{"formula": "tetragonal Mg4YPt2", "sg": "P42/mnm", "case": "neutral Pt vacancy, 28-atom cell", "xc": "DFT-r2SCAN", "average outward relaxation of the first-neighbor shell around the defect [angstrom]": 0.012, "maximum atomic displacement in the host lattice [angstrom]": 0.297}
{"formula": "monoclinic In5Al2P4Sb3", "sg": "Cm", "case": "neutral In vacancy (site 1 of 5), 42-atom cell, from the pure elements", "xc": "TM", "remark": "doubtful: it includes the strain energy of another functional's geometry", "formation enthalpy [eV]": 1.5}